r2SCAN+rVV10 gives HoPSe4 in P-1 an in-plane me* of 0.57 m₀, a me* (DOS) of 1.3 m₀, an effective density of states in the conduction band at 300 K of 3.5e+19 cm^-3, an E_CB2 − E_CB1 of 0.59 eV, a mh* of 1.5 m₀ and a mh* (∥ layers) of 1.4 m₀.
r2SCAN+rVV10 gives Cd₂Br₃F in C2/m, monoclinic an in-plane me* of 0.36 m₀, a me* (DOS) of 0.36 m₀, an effective density of states in the conduction band at 300 K of 5.3e+18 cm^-3, an E_CB2 − E_CB1 of 1.08 eV, a mh* of 1.3 m₀ and a mh* (∥ layers) of 0.92 m₀.
r2SCAN+rVV10 predicts that NpSeBr in Pmmn, orthorhombic has an in-plane me* of 3.6 m₀, a me* (DOS) of 5.9 m₀, an effective density of states in the conduction band at 300 K of 3.6e+20 cm^-3, a CB1–CB2 separation within the CBM spin channel of 0.00 eV, a mh* of 3.0 m₀ and a mh* (∥ layers) of 2.0 m₀.
r2SCAN+U+rVV10 predicts that MnFeCl₄ in C2/m, monoclinic has an in-plane me* of 1.6 m₀, a me* (DOS) of 2.7 m₀, an effective density of states in the conduction band at 300 K of 1.1e+20 cm^-3, a CB1–CB2 separation within the CBM spin channel of 0.85 eV, a spin splitting between the conduction band edges of 1.03 eV and a mh* of 6.1 m₀.
r2SCAN+rVV10 gives InAsSe in Pnma, orthorhombic an in-plane me* of 0.21 m₀, a me* (DOS) of 0.42 m₀, an effective density of states in the conduction band at 300 K of 6.9e+18 cm^-3, an E_CB2 − E_CB1 of 0.00 eV, a mh* of 0.60 m₀ and a mh* (∥ layers) of 0.95 m₀.
r2SCAN+rVV10 predicts that C₁₄H₁₄Cl₂N₄Pb in P2/c, monoclinic has an in-plane me* of 12 m₀, a me* (DOS) of 8.4 m₀, an effective density of states in the conduction band at 300 K of 6.1e+20 cm^-3, an E_CB2 − E_CB1 of 0.00 eV, a mh* of 5.6 m₀ and a mh* (∥ layers) of 5.1 m₀.
r2SCAN+rVV10 predicts that C₁₂H₃₂Er₂O₂₂ in P-1, triclinic has an in-plane me* of 4.0 m₀, a me* (DOS) of 4.2 m₀, an effective density of states in the conduction band at 300 K of 2.2e+20 cm^-3, an E_CB2 − E_CB1 of 0.00 eV, a mh* of 6.7 m₀ and a mh* (∥ layers) of 5.4 m₀.
r2SCAN+rVV10 predicts that Li(NH3)I in Cmc21 has an in-plane me* of 0.42 m₀, a me* (DOS) of 0.39 m₀, an effective density of states in the conduction band at 300 K of 6.1e+18 cm^-3, an E_CB2 − E_CB1 of 0.80 eV, a mh* of 2.5 m₀ and a mh* (∥ layers) of 1.8 m₀.
r2SCAN+rVV10 predicts that C₈H₂₀Br₄N₂Pb in P2₁/c, monoclinic has an in-plane me* of 0.30 m₀, a me* (DOS) of 2.1 m₀, an effective density of states in the conduction band at 300 K of 7.5e+19 cm^-3, an E_CB2 − E_CB1 of 0.00 eV, a mh* of 0.50 m₀ and a mh* (∥ layers) of 0.33 m₀.
r2SCAN+rVV10 predicts that NbTcS₄ in Pm, monoclinic has an in-plane me* of 2.4 m₀, a me* (DOS) of 8.8 m₀, an effective density of states in the conduction band at 300 K of 6.6e+20 cm^-3, an E_CB2 − E_CB1 of 1.05 eV, a mh* of 0.93 m₀ and a mh* (∥ layers) of 0.76 m₀.
r2SCAN+U+rVV10 gives NiTeO₄ in Imma, orthorhombic an in-plane me* of 0.33 m₀, a me* (DOS) of 0.41 m₀, an effective density of states in the conduction band at 300 K of 6.5e+18 cm^-3, a CB1–CB2 separation within the CBM spin channel of 0.91 eV, a mh* of 2.2 m₀ and a mh* (∥ layers) of 1.5 m₀.
r2SCAN+rVV10 predicts that BaSr₂I₆ in C2/m, monoclinic has an in-plane me* of 0.65 m₀, a me* (DOS) of 0.86 m₀, an effective density of states in the conduction band at 300 K of 2e+19 cm^-3, an E_CB2 − E_CB1 of 0.42 eV, a mh* of 0.99 m₀ and a mh* (∥ layers) of 1.6 m₀.